Simulation summary

With rev-vdW-DF2, we obtain for the band of the Hf-N stretch of N bonded to two C and Hf (mixed with the N-C stretch of CH3 bonded to N; the lower in wavenumber of 2 such; one mode per cell) at the reacting site before the step O-H* + (O)2Hf(NEtMe)2* → (O)3Hf(NEtMe)* + HNEtMe (earlier: Hf(NEtMe)4 binds at O-H and loses NEtMe as HNEtMe, then the grafted group loses NEtMe as HNEtMe to another O-H) on amorphous SiO$_2$ with 4.1 OH/nm² (computational cell 1.5 nm² in area) (remark: not checked against measurements; one small patch, and a learned potential made the glass) an infrared intensity (per cell, field normal to the surface) of 12 km/mol.